Calculated properties

Task: estimate the HSE06+D3(BJ) result for In4TeSe2S in Pm (remark: doubtful: it includes the strain energy of another functional's geometry).
Answer: energy of mixing from In4Se3S and In4Te3S in the Pm structure 9.627 meV/atom